First-principles data

At the DFT-LDA level, wurtzite AlN with Mg on 8.33% of the cation sites and Si on 8.33% of the cation sites ((0001) film at +2% biaxial strain, one quasi-random Al40Mg4Si4N48 cell) (remark: the same calculation in HSE06 missed its lab check) shows a calculated energy band gap (counting any defect levels) of 3.39 eV.
At the HSE06 hybrid DFT level, wurtzite ZnO with Se on 4.17% of the anion sites (stress-free, Zn48O46Se2 cell) (remark: this method missed its lab check) shows a calculated energy band gap (counting any defect levels) of 2.23 eV.
At the HSE06 on r2SCAN+rVV10 geometries level, an anatase cell of 16 TiO2 units in which boron replaces 2 of the titanium atoms and 1 oxygen atom is missing (most stable of the configurations tested, unstressed P-1 structure) (remark: not checked against measurements) shows a calculated energy band gap of 3.83 eV.
At the HSE06 on r2SCAN+rVV10 geometries level, wurtzite Al0.67Sc0.33N doped with 8.33% Ga on the cation sites (ε = +3% (biaxial), (0001) film, Al28Sc16Ga4N48 SQS supercell, collective wurtzite-to-wurtzite inversion via the layered-hexagonal geometry) shows a calculated energy band gap (at the transition state) of 2.71 eV.